Computed values

1. α-cristobalite SiO₂(101) with a single-silanol density of 4.9 nm⁻², band of the bend of OH bonded to Si (mixed with the Si-O stretch of OH bonded to Si; 2 modes per cell) at the reacting site before the step O-SiMe3* + GaMe3 → O-GaMe2* + SiMe4 (earlier: SiMe3(NMe2) binds at O-H and loses NMe2 as HNMe2), computational cell 1.6 nm² in area: DFT (PBEsol) (remark: not checked against measurements) surface-normal component of the infrared intensity per cell 200 km/mol